{"compound": "LuCu2", "space_group": "#74", "system": "structure optimized with r2SCAN, axes chosen so that c > b > a", "method": "HSE06 + Boltzmann transport with a constant mean free path", "remark": "the same calculation in r2SCAN missed its lab check", "apparent carrier concentration from the magnitude of the mean Hall coefficient at 295 K [×10²² cm⁻³]": 12.9, "ratio of Hall mobility to mean free path (in nm) at 295 K [cm2/V·s]": 0.422}
{"compound": "B1 lutetium monotelluride", "system": "r2SCAN-relaxed structure", "method": "PBEsol + Boltzmann transport with a constant mean free path", "remark": "the same calculation in r2SCAN missed its lab check; without dispersion, so weakly bound layers or chains may lie too far apart; the lattice has imaginary phonons at 295 K in one or more functionals", "apparent carrier concentration from the magnitude of the mean Hall coefficient at 295 K [×10²² cm⁻³]": 2.42, "ratio of Hall mobility to mean free path (in nm) at 295 K [cm2/V·s]": 2.25}
{"compound": "Zr3NiO", "space_group": "Cmcm", "system": "r2SCAN structure, axes a < c < b", "method": "LAK + Boltzmann transport with a constant mean free path", "remark": "the same calculation in r2SCAN missed its lab check", "apparent carrier concentration from the magnitude of the mean Hall coefficient at 295 K [×10²² cm⁻³]": 4.43, "ratio of Hall mobility to mean free path (in nm) at 295 K [cm2/V·s]": 0.880}
{"compound": "PdBi", "space_group": "#14", "system": "r2SCAN-optimized geometry with lattice parameters a < c < b", "method": "r2SCAN + spin-orbit coupling + Boltzmann transport with a constant mean free path", "remark": "the same calculation in r2SCAN missed its lab check", "apparent carrier concentration from the magnitude of the mean Hall coefficient at 295 K [×10²² cm⁻³]": 4.81, "ratio of Hall mobility to mean free path (in nm) at 295 K [cm2/V·s]": 0.776}
{"compound": "CaNi2Zn3", "space_group": "P6/mmm", "system": "r2SCAN structure", "method": "LAK + Boltzmann transport with a constant mean free path", "remark": "the same calculation in r2SCAN missed its lab check; may not be converged; so anisotropic that a polycrystal's value can lie far from the mean", "apparent carrier concentration from the magnitude of the mean Hall coefficient at 295 K [×10²² cm⁻³]": 3.20, "ratio of Hall mobility to mean free path (in nm) at 295 K [cm2/V·s]": 1.46}
{"compound": "cesium", "space_group": "#225", "system": "r2SCAN-relaxed structure", "method": "r2SCAN + Boltzmann transport with a constant mean free path", "remark": "this method missed its lab check", "apparent carrier concentration from the magnitude of the mean Hall coefficient at 295 K [×10²² cm⁻³]": 0.821, "ratio of Hall mobility to mean free path (in nm) at 295 K [cm2/V·s]": 2.41}
{"compound": "ε1-copper germanide", "system": "r2SCAN-optimized geometry with lattice parameters a < c < b", "method": "HSE06 + Boltzmann transport with a constant mean free path", "remark": "the same calculation in r2SCAN missed its lab check", "apparent carrier concentration from the magnitude of the mean Hall coefficient at 295 K [×10²² cm⁻³]": 5.72, "ratio of Hall mobility to mean free path (in nm) at 295 K [cm2/V·s]": 1.15}
{"compound": "tantalum monoboride", "space_group": "#63", "system": "r2SCAN-optimized geometry with lattice parameters c < a < b", "method": "PBEsol + Boltzmann transport with a constant mean free path", "remark": "the same calculation in r2SCAN missed its lab check", "apparent carrier concentration from the magnitude of the mean Hall coefficient at 295 K [×10²² cm⁻³]": 1.04, "ratio of Hall mobility to mean free path (in nm) at 295 K [cm2/V·s]": 4.20}
{"compound": "PbPt2O4", "space_group": "P-1", "system": "r2SCAN structure, axes a < b < c", "method": "HSE06 + Boltzmann transport with a constant mean free path", "remark": "the same calculation in r2SCAN missed its lab check; so anisotropic that a polycrystal's value can lie far from the mean", "apparent carrier concentration from the magnitude of the mean Hall coefficient at 295 K [×10²² cm⁻³]": 6.13, "ratio of Hall mobility to mean free path (in nm) at 295 K [cm2/V·s]": 0.328}
{"compound": "BaPtAs2", "space_group": "#63", "system": "r2SCAN-optimized geometry with lattice parameters c < a < b", "method": "LAK + Boltzmann transport with a constant mean free path", "remark": "the same calculation in r2SCAN missed its lab check; so anisotropic that a polycrystal's value can lie far from the mean", "apparent carrier concentration from the magnitude of the mean Hall coefficient at 295 K [×10²² cm⁻³]": 2.22, "ratio of Hall mobility to mean free path (in nm) at 295 K [cm2/V·s]": 1.23}
{"compound": "BaPd2P4", "space_group": "#139", "system": "r2SCAN-relaxed structure", "method": "PBEsol + Boltzmann transport with a constant mean free path", "remark": "the same calculation in r2SCAN missed its lab check", "apparent carrier concentration from the magnitude of the mean Hall coefficient at 295 K [×10²² cm⁻³]": 0.630, "ratio of Hall mobility to mean free path (in nm) at 295 K [cm2/V·s]": 3.40}
{"compound": "CuAu3", "space_group": "Pm-3m", "system": "r2SCAN structure", "method": "r2SCAN + spin-orbit coupling + Boltzmann transport with a constant mean free path", "remark": "the same calculation in r2SCAN missed its lab check", "apparent carrier concentration from the magnitude of the mean Hall coefficient at 295 K [×10²² cm⁻³]": 8.39, "ratio of Hall mobility to mean free path (in nm) at 295 K [cm2/V·s]": 0.673}
{"compound": "Zr3Cu4Si2", "space_group": "#189", "system": "r2SCAN-relaxed structure", "method": "r2SCAN + Boltzmann transport with a constant mean free path", "remark": "this method missed its lab check", "apparent carrier concentration from the magnitude of the mean Hall coefficient at 295 K [×10²² cm⁻³]": 0.880, "ratio of Hall mobility to mean free path (in nm) at 295 K [cm2/V·s]": 2.28}
{"compound": "Re3N", "space_group": "#187", "system": "r2SCAN-relaxed structure", "method": "r2SCAN + Boltzmann transport with a constant mean free path", "remark": "this method missed its lab check", "apparent carrier concentration from the magnitude of the mean Hall coefficient at 295 K [×10²² cm⁻³]": 12.8, "ratio of Hall mobility to mean free path (in nm) at 295 K [cm2/V·s]": 0.573}
{"compound": "filled β-Mn-type Mo3Ni2N", "system": "r2SCAN-relaxed structure", "method": "r2SCAN + spin-orbit coupling + Boltzmann transport with a constant mean free path", "remark": "the same calculation in r2SCAN missed its lab check; may not be converged", "apparent carrier concentration from the magnitude of the mean Hall coefficient at 295 K [×10²² cm⁻³]": 2.47, "ratio of Hall mobility to mean free path (in nm) at 295 K [cm2/V·s]": 0.612}
{"compound": "LaZn5", "space_group": "P6/mmm", "system": "r2SCAN structure", "method": "r2SCAN + Boltzmann transport with a constant mean free path", "remark": "this method missed its lab check", "apparent carrier concentration from the magnitude of the mean Hall coefficient at 295 K [×10²² cm⁻³]": 2.40, "ratio of Hall mobility to mean free path (in nm) at 295 K [cm2/V·s]": 1.52}
{"compound": "3R-tantalum carbosulfide", "system": "r2SCAN-relaxed structure", "method": "LAK + Boltzmann transport with a constant mean free path", "remark": "the same calculation in r2SCAN missed its lab check; without dispersion, so weakly bound layers or chains may lie too far apart; so anisotropic that a polycrystal's value can lie far from the mean; numerically unsure, as it hardly conducts in one direction", "apparent carrier concentration from the magnitude of the mean Hall coefficient at 295 K [×10²² cm⁻³]": 1.69}
{"compound": "β-brass (CuZn)", "space_group": "#221", "system": "r2SCAN-relaxed structure", "method": "LAK + Boltzmann transport with a constant mean free path", "remark": "the same calculation in r2SCAN missed its lab check", "apparent carrier concentration from the magnitude of the mean Hall coefficient at 295 K [×10²² cm⁻³]": 13.2, "ratio of Hall mobility to mean free path (in nm) at 295 K [cm2/V·s]": 0.658}
{"compound": "antiperovskite La3AlN", "system": "r2SCAN-relaxed structure", "method": "r2SCAN + Boltzmann transport with a constant mean free path", "remark": "this method missed its lab check; without dispersion, so weakly bound layers or chains may lie too far apart; the bands' parts of the mean Hall coefficient nearly cancel, so unequal scattering could change even its sign", "apparent carrier concentration from the magnitude of the mean Hall coefficient at 295 K [×10²² cm⁻³]": 4.03, "ratio of Hall mobility to mean free path (in nm) at 295 K [cm2/V·s]": 0.686}
{"compound": "ZrCo2Si2", "space_group": "I4/mmm", "system": "r2SCAN structure", "method": "r2SCAN + Boltzmann transport with a constant mean free path", "remark": "this method missed its lab check; the bands' parts of the mean Hall coefficient nearly cancel, so unequal scattering could change even its sign", "apparent carrier concentration from the magnitude of the mean Hall coefficient at 295 K [×10²² cm⁻³]": 24.8, "ratio of Hall mobility to mean free path (in nm) at 295 K [cm2/V·s]": 0.196}
{"compound": "monoclinic CoGe", "space_group": "C2/m", "system": "r2SCAN structure, axes b < c < a", "method": "r2SCAN + Boltzmann transport with a constant mean free path", "remark": "this method missed its lab check; so anisotropic that a polycrystal's value can lie far from the mean", "apparent carrier concentration from the magnitude of the mean Hall coefficient at 295 K [×10²² cm⁻³]": 11.4, "ratio of Hall mobility to mean free path (in nm) at 295 K [cm2/V·s]": 0.454}
{"compound": "MgIr2", "space_group": "P63/mmc", "system": "r2SCAN structure", "method": "r2SCAN + spin-orbit coupling + Boltzmann transport with a constant mean free path", "remark": "the same calculation in r2SCAN missed its lab check", "apparent carrier concentration from the magnitude of the mean Hall coefficient at 295 K [×10²² cm⁻³]": 4.36, "ratio of Hall mobility to mean free path (in nm) at 295 K [cm2/V·s]": 1.04}
{"compound": "La4B4Cl5", "space_group": "#12", "system": "r²SCAN geometry, b < c < a setting", "method": "PBEsol + Boltzmann transport with a constant mean free path", "remark": "the same calculation in r2SCAN missed its lab check; may not be converged; so anisotropic that a polycrystal's value can lie far from the mean; numerically unsure, as it hardly conducts in one direction", "apparent carrier concentration from the magnitude of the mean Hall coefficient at 295 K [×10²² cm⁻³]": 0.0397}
{"compound": "Y3Ni7B2", "space_group": "#194", "system": "r2SCAN-relaxed structure", "method": "LAK + Boltzmann transport with a constant mean free path", "remark": "the same calculation in r2SCAN missed its lab check", "apparent carrier concentration from the magnitude of the mean Hall coefficient at 295 K [×10²² cm⁻³]": 1.38, "ratio of Hall mobility to mean free path (in nm) at 295 K [cm2/V·s]": 2.37}